At the r2SCAN level, the (010) surface plane of ordered Ga₀.₂₅Al₀.₇₅As (space group Cm) (6.0 Å thick) (remark: doubtful: it includes the strain energy of another functional's geometry) shows a surface energy of 0.8 J/m².
According to MACE-MPA-0+D3(BJ) (machine-learned potential), V_Y⁰ in YN (space group P6₃/mmc) (48-atom supercell, N-rich conditions) has a formation energy of 3.8 eV.
At the PET-OMAD-S (machine-learned potential) level, P_Ge (next to 1 Ge and 3 Si) in ordered Ge₀.₇₅Si₀.₂₅ (space group R3m) (on 1 of 21 sublattice sites) shows a substitution energy of 0.3 eV.
According to PET-MAD-S 1.6 (machine-learned potential), an ultrathin sheet of ordered Sn₀.₇₅Ge₀.₂₅S₀.₅Se₁.₅ has a formation energy of -0.3 eV per atom.
According to PET-OMAD-S (machine-learned potential), AgAu₃Cd₄Sb₄ (space group P-43m) has an elastic Debye temperature of 133.2 K.
At the PBEsol level, the (010) surface plane of In₃AsSb₂ (space group Imm2) (13.5 Å thick) shows a mean distance to the nearest neighbour of 2.694 Å, a distance between the film's outermost nuclei of 11.83 Å and a shortest distance between two atoms of 2.611 Å.
At the r2SCAN level, Zr_Ti⁰ (site 1 of 2) in ordered Zr₀.₂₅Ti₀.₇₅Si₂ (space group Amm2) (36-site supercell) shows a density of states within about 0.4 eV of the Fermi level of 0.254 states/eV per atom.
According to PBE, N_O in Bi₂O₂S (space group I4/mmm) (on 1 of 10 sublattice sites) (remark: doubtful: it includes the strain energy of another functional's geometry) has a substitution energy of 4.0 eV.
At the PBE+rVV10L level, the (111) surface plane of α-Fe (4.0 Å thick) shows a magnetic moment of 2.6 μB per atom.
According to HSE03, ordered In₀.₅Ga₀.₅Se (space group Cm) has a calculated smallest direct gap of 1.085 eV.
At the PBEsol level, the (110) surface plane of ScVAl₂ (space group Pmmm) (6.9 Å thick) shows a surface energy of 1.6 J/m².
At the r2SCAN+D3(BJ) level, the (110) surface plane of Li₂ClF (space group P4/mmm) (21.2 Å thick) (remark: doubtful: the cells may differ in a second way, such as a distortion that only some of them made, so their differences needn't come from the stated change) shows a calculated band gap of 7.2 eV.
At the LDA (VWN) level, Hf₂TiS₃Se₃ (space group P3m1) shows a calculated gap between filled and empty levels of 0.000 eV.
At the LDA level, PdIr3Si8 (space group Cmmm) shows a formation energy of -0.5 eV per atom.
At the PBEsol level, Al_Be in B2 BeCo (on 1 of 16 sublattice sites) shows a substitution energy of -0.2 eV.
At the PBEsol level, rock-salt AgF (space group Fm-3m) (remark: doubtful) shows a density of states within about 0.4 eV of the Fermi level of 0.182 states/eV per atom.